| formula | space group | method | result |
|---|---|---|---|
| Mg₄RbAs₂P | P4/mmm | r²SCAN+rVV10 shifted to the HSE06 gap | zero-frequency electronic refractive index 2.60; high-frequency dielectric constant 6.77; index of refraction at 589 nm 2.92; long-wavelength birefringence 0.016; Δn(589 nm) 0.023; energy at which direct absorption first reaches 1 per micrometre 2.19 eV |
| Cd₂BaCs₂S₄ | C2/m | r²SCAN+rVV10 | Cs-site Vzz -1.04 ×10²¹ V/m²; Cs quadrupolar asymmetry parameter ηQ 0.92; absolute value of the nuclear quadrupole coupling constant of cesium 0.087 MHz; highest ν_NQR(Cs) 0.017 MHz; Ba-site Vzz 13.0 ×10²¹ V/m²; Ba quadrupolar asymmetry parameter ηQ 0.09 |
| Cu₂DySi₂ | I4/mmm | DFT (r2SCAN) | 450 nm reflectance 48 %; 550 nm reflectance 46 %; 633 nm reflectance 54 %; 650 nm reflectance 54 % |
| MoSi₂ | Pnma | DFT (r2SCAN) | average volume of molybdenum atoms by Bader partitioning 14.8 Å³; average volume of silicon atoms by Bader partitioning 13.7 Å³ |